DFT results

## NbWAl2N4 [P3m1]
PBE results
remark: doubtful: it includes the strain energy of another functional's geometry
ΔH_f: -0.78 eV atom⁻¹

## Ag3Cu9Sn4 [Pm], +4.5% uniaxial strain along [001]
PBE results
distance from Sn to its farthest first-shell neighbor: 3.199 angstrom
mean lateral strain ε_lat: -1.490 %